DFT results

According to r²SCAN+U, NiAlW2O8 [P1] has a bulk modulus of 205 GPa.

At the r2SCAN level, Mg3Rh4Al [Im-3m] shows a magnetic moment of 0.00 μB per atom.

At the r2SCAN level, Ti3Zn [Pm-3m] shows a volume of 16.1 Å³ per atom.

According to HSE06, CaY2Te4 [P2/m] has a lattice thermal conductivity in its best direction at 300 K by the Boltzmann equation in HSE06 of 3.94 W/(m K) and a rise in the lattice thermal conductivity in HSE06 at 300 K with one isotope of each element of 1.67 %.

According to r2SCAN, TaSi [Pnma] has a bulk modulus of 213 GPa.

At the r²SCAN, from the optical spectrum level, Sc3InO [Pm-3m] shows a plasma energy of the free electrons of 3.44 eV.

According to Meep, on r²SCAN, ScIrSb [F-43m] (gap: HSE06) has a mask's difference in best focus between two pitches of 5.3 nm and a contrast of the mask's dense lines of 95.8 %.

At the r2SCAN level, CaPt2Zn4 [P4_2/mnm] shows a root-mean-square Fermi velocity of 9.04 10⁵ m/s, a plasma frequency along a of 5.30 eV, a plasma frequency along b of 5.30 eV and a plasma frequency along c of 6.90 eV.

According to HSE06, Ag2CdZn3Ga2S8 [P1] has a lattice thermal conductivity in its best direction at 300 K by the Boltzmann equation in HSE06 of 4.07 W/(m K).

According to HSE06, Mg3Sb2 [P-3m1] has a computed least direct gap of 1.82 eV.

According to r2SCAN, Hf2NbMn3 [P63/mmc] has a formation energy of -0.12 eV per atom.

According to r2SCAN, Ga2TeSe2 [I4_1md] has a density of 4.84 g/cm³, an energy above competing phases of -18 meV/atom and a cohesive energy of 3.22 eV/atom.